First-principles data

YAgSSe (space group Cmm2) by GGA-PBEsol → min. optical phonon freq. at Γ (imag. as negative) 42.31 cm⁻¹
CaSnSeTe (space group Pmm2), on the lattice of SrSnSeTe by HSE → mean nearest-neighbor separation 3.018 angstrom, average distance from the Ca site to its 6 nearest neighbors 3.232 angstrom